Simulation summary

Q: What does rev-vdW-DF2 give for the elementary step cyclo[CH2CH2CHCHCH2CHCHCH]* → cyclo[CH2CHCHCH2CHCHCHCH]* + H* on the Rh(100) surface?
A: The C-H bond length in the transition state (breaking bond) is 1.33 Å, the imaginary frequency of the transition state (magnitude, rigid slab) is 158 cm⁻¹, the Bader charge on the adsorbate in the transition state (net) is -0.17 e and the ZPE(TS) − ZPE(reactant state) is -0.11 eV.